Computed values

Calculations on one Ni adatom at the A step of Cu(111), the step with a square microfacet with transition-state theory on PBEsol with r2SCAN+rVV10's prefactor (remark: the same calculation in r2SCAN+rVV10 missed its lab check on barriers) yield a ledge-diffusion hop rate per path along the step bottom at 25 °C of 42000 s⁻¹, a ledge-diffusion hop rate per path along the step bottom at 100 °C of 1.7e+06 s⁻¹, a ledge-diffusion hop rate per path along the step bottom at 250 °C of 1.2e+08 s⁻¹ and a ledge-diffusion hop rate per path along the step bottom at 400 °C of 1.2e+09 s⁻¹.